DFT results

According to MACE-MPA-0 (machine-learned potential), ordered Hf0.5Zr0.5O2 (Pc, no. 7) has an energy of mixing from HfO2 and ZrO2 in the P21/c structure of 1.571 meV/atom.
At the BEEF-vdW level, ordered Hf0.75Zr0.25O2 (P1, no. 1) shows an energy of mixing from HfO2 and ZrO2 in the P21/c structure of 0.702 meV/atom.